r2SCAN run on alpha-quartz SiO2 (P3221), N on O's site, in its lowest form at each charge (remark: not checked against measurements) finished: relaxation volume of the defect with charge 0 = 3.0 Å³
HSE06 run on monoclinic hafnium(IV) oxide (No. 14), F-Ti pair (F_O–Ti_Hf), lowest-energy configuration for each charge state (remark: not checked against measurements) finished: relaxation volume of the defect with charge 0 = -1.9 Å³
r2SCAN run on copper dialuminide (No. 140), Mg atom occupying an Al lattice site (Mg_Al) finished: relaxation volume in a 192-site supercell = 4.3 Å³, d_min(defect–Cu) = 2.63 Å, displacement of the Mg defect atom from its site center = 0.07 Å, QTAIM charge of the Mg defect atom = 1.58 e
DD-r²SCAN run on hexagonal gallium mononitride, N interstitial (N_i), lowest-energy configuration for each charge state (remark: not checked against measurements) finished: relaxation volume of the defect with charge 0 = 11.8 Å³, slope of the defect formation energy versus biaxial strain in the (001) plane (tensile positive) for charge state 0 = -288 meV/%, lowest slope of formation energy vs. tensile strain among defect orientations, uniaxial stress along [100], charge 0 = -129 meV/%, dE_f/dε for uniaxial stress ∥ [100] (ε > 0 in tension, q = 0, max. over orientations) = -32 meV/%
HSEsol run on α-Al2O3 (R-3c), vacancy of Al next to a vacancy of O, in its lowest form at each charge (remark: not checked against measurements) finished: relaxation volume (charge state +1, electron reservoir at the VBM) = 4.4 Å³, trace of the relaxation volume tensor for q = +1, E_F at the CBM = 12.4 Å³
PBEsol run on 3C-carborundum (No. 216), N in an interstitial position (N_i), at the global minimum of its migration energy profile (remark: not checked against measurements) finished: relaxation volume (charge state +1, electron reservoir at the VBM) = 10.5 Å³, trace of the relaxation volume tensor for q = +1, E_F at the CBM = 9.8 Å³
r2SCAN run on wurtzite aluminium nitride, Y-vacancy pair (Y_Al–Vac_Al), lowest-energy configuration for each charge state (remark: not checked against measurements) finished: relaxation volume (charge state -1, electron reservoir at the VBM) = 14.4 Å³, trace of the relaxation volume tensor for q = -1, E_F at the CBM = 7.6 Å³, dΔE_f/dε for (001) in-plane biaxial strain (positive in tension), q = -1, ε_F = 0 at the VBM = -571 meV/%, rate of change of the formation energy with uniaxial-stress tensile strain along [100], q = -1, Fermi energy at the valence band edge, lowest value over orientations = -216 meV/%, max. dE_f/dε over orientations (uniaxial stress ∥ [100], tensile ε > 0, q = -1, E_F = E_VBM) = -180 meV/%
r2SCAN run on B2 NiAl (Pm-3m), Mn on Al's site (remark: not checked against measurements) finished: trace of the relaxation volume tensor = 1.1 Å³, solute local moment = 3.7 Bohr magnetons, change in total magnetic moment due to the defect = 4.7 Bohr magnetons, strain derivative of the formation energy under tensile biaxial strain in the (001) plane = -9 meV/%, ∂E_form/∂ε for [100] uniaxial loading with free lateral relaxation, tensile strain positive = -3 meV/%
HSE06 run on cubic diamond (carbon), substitutional Ti atom (Ti_C), lowest-energy configuration for each charge state finished: relaxation volume of the defect with charge 0 = 11.1 Å³, slope of the defect formation energy versus biaxial strain in the (001) plane (tensile positive) for charge state 0 = -573 meV/%, lowest slope of formation energy vs. tensile strain among defect orientations, uniaxial stress along [110], charge 0 = -389 meV/%, dE_f/dε for uniaxial stress ∥ [110] (ε > 0 in tension, q = 0, max. over orientations) = -178 meV/%
DD-r²SCAN run on indium gallium zinc oxide (No. 10), N-Sn pair (N_O–Sn_Ga), ordered cation distribution, stable (not metastable) configuration for each charge state (remark: not checked against measurements) finished: relaxation volume of the defect with charge 0 = 9.2 Å³, slope of the defect formation energy versus biaxial strain in the (001) plane (tensile positive) for charge state 0 = -41 meV/%, ∂E_form/∂ε for [100] uniaxial loading with free lateral relaxation, tensile strain positive, charge 0 = -5 meV/%
r2SCAN run on RuSi (Pm-3m), interstitial O, most stable site, O next to 2 Si (remark: rough, from a coarse k-mesh) finished: trace of the relaxation volume tensor = 13.4 Å³
r2SCAN run on magnesium monoxide (No. 225), Ge atom occupying a Mg lattice site (Ge_Mg), lowest-energy configuration for each charge state (remark: not checked against measurements) finished: relaxation volume (charge state +2, electron reservoir at the VBM) = 1.6 Å³, trace of the relaxation volume tensor for q = +2, E_F at the CBM = 21.2 Å³, dΔE_f/dε for (001) in-plane biaxial strain (positive in tension), q = +2, ε_F = 0 at the VBM = -22 meV/%, rate of change of formation energy with axial tensile strain, stress applied along [110] only, charge +2, electron chemical potential at the valence band maximum = -11 meV/%
r2SCAN run on lutetium monosilicide (No. 63), Lu vacancy defect (Vac_Lu) finished: relaxation volume in a 192-site supercell = -1.9 Å³, minimum distance between the vacant lattice site and Si = 2.82 Å
DD-r²SCAN run on rutile GeO2 (P42/mnm), vacancy of Ge next to interstitial H, in its lowest form at each charge (remark: not checked against measurements) finished: relaxation volume (charge state -3, electron reservoir at the VBM) = 7.1 Å³, trace of the relaxation volume tensor for q = -3, E_F at the CBM = -17.9 Å³, dΔE_f/dε for (001) in-plane biaxial strain (positive in tension), q = -3, ε_F = 0 at the VBM = -247 meV/%, rate of change of formation energy with axial tensile strain, stress applied along [100] only, charge -3, electron chemical potential at the valence band maximum = -65 meV/%
HSE06 run on β-gallium sesquioxide (No. 12), Mg-N pair (Mg_Ga–N_O), lowest-energy configuration for each charge state (remark: not checked against measurements) finished: relaxation volume (charge state +3, electron reservoir at the VBM) = 12.2 Å³, trace of the relaxation volume tensor for q = +3, E_F at the CBM = 34.5 Å³
r2SCAN run on diamond cubic Si (Fd-3m), interstitial Re, in its lowest form at each charge finished: relaxation volume (charge state -1, electron reservoir at the VBM) = -2.0 Å³, trace of the relaxation volume tensor for q = -1, E_F at the CBM = 0.9 Å³, dΔE_f/dε for (001) in-plane biaxial strain (positive in tension), q = -1, ε_F = 0 at the VBM = 15 meV/%, rate of change of formation energy with axial tensile strain, stress applied along [110] only, charge -1, electron chemical potential at the valence band maximum = 7 meV/%
PBEsol run on bcc elemental tantalum, N in an interstitial position (N_i), at the global minimum of its migration energy profile (remark: this method missed its lab check) finished: trace of the relaxation volume tensor = 6.5 Å³
r2SCAN run on rutile tin(IV) oxide, Mn in an interstitial position (Mn_i), at the global minimum of its migration energy profile (remark: not checked against measurements) finished: relaxation volume (charge state +3, electron reservoir at the VBM) = 10.4 Å³, trace of the relaxation volume tensor for q = +3, E_F at the CBM = 36.1 Å³
PBEsol run on BN (F-43m), interstitial Cu, in the lowest form on its migration path (remark: not checked against measurements) finished: relaxation volume (charge state +1, electron reservoir at the VBM) = 16.3 Å³, trace of the relaxation volume tensor for q = +1, E_F at the CBM = 16.7 Å³
PBEsol run on L12 scandium trialuminide, Mo atom occupying a Sc lattice site (Mo_Sc) (remark: not checked against measurements) finished: trace of the relaxation volume tensor = -9.9 Å³, strain derivative of the formation energy under tensile biaxial strain in the (001) plane = 89 meV/%, ∂E_form/∂ε for [100] uniaxial loading with free lateral relaxation, tensile strain positive = 36 meV/%
r2SCAN run on vanadium disilicide (No. 180), N in an interstitial position (N_i) finished: relaxation volume in a 243-site supercell = 10.9 Å³, d_min(defect–Si) = 1.71 Å, QTAIM charge of the N defect atom = -2.18 e
PBEsol run on beta-Si3N4 (P63/m), interstitial Sb, in the lowest form on its migration path (remark: not checked against measurements) finished: relaxation volume (charge state +1, electron reservoir at the VBM) = 7.2 Å³, trace of the relaxation volume tensor for q = +1, E_F at the CBM = 9.4 Å³
r2SCAN run on titanium (No. 194), diffusion of interstitial F, at the highest-energy saddle point for 3D diffusion, F coordinated by 4 Ti (remark: rough, from a coarse k-mesh) finished: trace of the relaxation volume tensor = 12.6 Å³
DD-r²SCAN run on ordered Hf0.5Zr0.5O2 (No. 7), Fe atom occupying a Hf lattice site (Fe_Hf), chemically ordered alloy, most stable configuration at every charge state (remark: not checked against measurements) finished: relaxation volume (charge state -1, electron reservoir at the VBM) = -0.8 Å³, trace of the relaxation volume tensor for q = -1, E_F at the CBM = -3.0 Å³